{"compound": "monoclinic Ba2LaBiO6", "space_group": "#12", "system": "under uniaxial strain of -4.5% in the [010] direction, other dimensions fixed", "method": "DFT-PBEsol", "E_strain [meV atom⁻¹]": 20.17, "applied uniaxial stress (σ > 0 for tension) [GPa]": -8.903}
{"compound": "monoclinic Rb2AuCuSe2", "space_group": "#12", "system": "+2% strain applied along the [001] axis", "method": "DFT-PBEsol", "E_strain [meV atom⁻¹]": 1.581, "applied uniaxial stress (σ > 0 for tension) [GPa]": 0.728}
{"compound": "orthorhombic ordered Cd0.25Hg0.75S0.25Te0.75", "space_group": "#38", "system": "(001) plane strained biaxially by +1.6%, remaining dimensions unchanged", "method": "r2SCAN+D4", "E_strain [meV atom⁻¹]": 4.747, "mean in-plane stress (negative in compression) [GPa]": 1.409}
{"compound": "tetragonal ordered TaSi1.5Ge0.5C2", "space_group": "#119", "system": "-3% equibiaxial strain in (110)", "method": "hybrid DFT (HSE06)", "remark": "doubtful", "E_strain [meV atom⁻¹]": 19.76}
{"compound": "orthorhombic BeHg3S2Se2", "space_group": "#42", "system": "-1% equibiaxial strain in (001)", "method": "TM", "E_strain [meV atom⁻¹]": 0.787, "mean in-plane stress (negative in compression) [GPa]": -0.522}
{"compound": "AlN", "space_group": "F-43m", "system": "+4.5% uniaxial strain along [001]", "method": "MS-B86bl", "E_strain [meV atom⁻¹]": 13.25, "applied uniaxial stress (σ > 0 for tension) [GPa]": 9.631}
{"compound": "AuC2N3", "space_group": "Cmcm", "system": "-2.4% biaxial strain in the (001) plane", "method": "r2SCAN+D3(BJ)", "E_strain [meV atom⁻¹]": 2.151, "mean in-plane stress (negative in compression) [GPa]": -1.130}
{"compound": "tetragonal AgAlSe2", "space_group": "#115", "system": "+1.2% equibiaxial strain in (001)", "method": "DFT (LDA)", "E_strain [meV atom⁻¹]": 1.300, "mean in-plane stress (negative in compression) [GPa]": 0.715}
{"compound": "tetragonal ordered TiPtGe0.5Si0.5", "space_group": "#115", "system": "+2.4% equibiaxial strain in (001)", "method": "DFT (r2SCAN)", "E_strain [meV atom⁻¹]": 12.60, "mean in-plane stress (negative in compression) [GPa]": 4.945}
{"compound": "cubic NbC", "system": "+2% equibiaxial strain in (110)", "method": "hybrid DFT (HSE06)", "remark": "doubtful", "E_strain [meV atom⁻¹]": 16.99}
{"compound": "tetragonal TaFePtPd", "space_group": "#119", "system": "-2% equibiaxial strain in (001)", "method": "PET-OMat-S (machine-learned potential)", "E_strain [meV atom⁻¹]": 10.71, "mean in-plane stress (negative in compression) [GPa]": -5.862}
{"compound": "trigonal RaMgPH", "space_group": "#156", "system": "+1% equibiaxial strain in (0001)", "method": "PET-MAD-S 1.6+D3(BJ) (machine-learned potential)", "E_strain [meV atom⁻¹]": 1.093, "mean in-plane stress (negative in compression) [GPa]": 0.737}
{"compound": "rhombohedral ordered Si0.5Ge0.5", "space_group": "#166", "system": "(11-20) plane strained biaxially by +3%, remaining dimensions unchanged", "method": "WC", "E_strain [meV atom⁻¹]": 22.35, "mean in-plane stress (negative in compression) [GPa]": 5.167}
{"compound": "hexagonal ScAuO2", "space_group": "#194", "system": "(0001) plane strained biaxially by +1%, remaining dimensions unchanged", "method": "PET-OMat-S (machine-learned potential)", "E_strain [meV atom⁻¹]": 2.093, "mean in-plane stress (negative in compression) [GPa]": 2.372}
{"compound": "orthorhombic ordered HgSe0.75S0.25", "space_group": "#38", "system": "under uniaxial strain of -4.5% in the [010] direction, other dimensions fixed", "method": "MACE-MPA-0 (machine-learned potential)", "E_strain [meV atom⁻¹]": 9.620, "applied uniaxial stress (σ > 0 for tension) [GPa]": -2.247}
{"compound": "tetragonal Cs2ZnF5", "space_group": "#123", "system": "+2% equibiaxial strain in (001)", "method": "hybrid DFT (HSE06)", "E_strain [meV atom⁻¹]": 1.873, "mean in-plane stress (negative in compression) [GPa]": 0.608}
{"compound": "cubic SrCl2", "system": "-1.5% equibiaxial strain in (001)", "method": "DFT (LDA)", "E_strain [meV atom⁻¹]": 3.457, "mean in-plane stress (negative in compression) [GPa]": -1.436}
{"compound": "rhombohedral Sc6WO12", "space_group": "#148", "system": "strained +1.8% in shear between [1-100] and [0001]", "method": "DFT-PBEsol", "E_strain [meV atom⁻¹]": 1.081, "shear stress τ [GPa]": 1.722}
{"compound": "tetragonal ZrMoN", "space_group": "#129", "system": "-1% strain applied along the [110] axis", "method": "PET-OMat-S (machine-learned potential)", "E_strain [meV atom⁻¹]": 1.714, "applied uniaxial stress (σ > 0 for tension) [GPa]": -4.142}
{"compound": "wurtzite GaP", "system": "(10-10) plane strained biaxially by +3.6%, remaining dimensions unchanged", "method": "PBEsol+D3(BJ)", "E_strain [meV atom⁻¹]": 31.92, "mean in-plane stress (negative in compression) [GPa]": 6.566}
{"compound": "monoclinic In4Al2NSbAs4", "space_group": "#6", "system": "+1% strain applied along the [100] axis", "method": "DFT (r2SCAN)", "E_strain [meV atom⁻¹]": 0.663, "applied uniaxial stress (σ > 0 for tension) [GPa]": 0.868}
{"compound": "tetragonal ordered Hf0.5Zr0.5SiO4", "space_group": "#82", "system": "+2.4% equibiaxial strain in (001)", "method": "optPBE-vdW", "E_strain [meV atom⁻¹]": 15.87, "mean in-plane stress (negative in compression) [GPa]": 10.50}
{"compound": "hexagonal Sc3CoAl3Ge2", "space_group": "#189", "system": "+1.5% equibiaxial strain in (10-10)", "method": "SevenNet-l3i5 (machine-learned potential)", "E_strain [meV atom⁻¹]": 3.770, "mean in-plane stress (negative in compression) [GPa]": 2.334}
{"compound": "orthorhombic Al3Ni2", "space_group": "#71", "system": "(100) plane strained biaxially by +2%, remaining dimensions unchanged", "method": "PET-MAD-S 1.6 (machine-learned potential)", "E_strain [meV atom⁻¹]": 9.473, "mean in-plane stress (negative in compression) [GPa]": 5.483}